## 2H-aluminium nitride, B_Al-N_i pair, charge +1, spin 1, about Cs symmetry, nucleus: Al with 4 N at 1.87 to 1.90 Å, 4.2 Å from the atom with the most spin, mean of 2 alike
r²SCAN on HSE06 geometries results
remark: the ground state is unsure
quadrupole coupling constant CQ(²⁷Al): 2.15 MHz
local spin population from Voronoi analysis: 0.008 electrons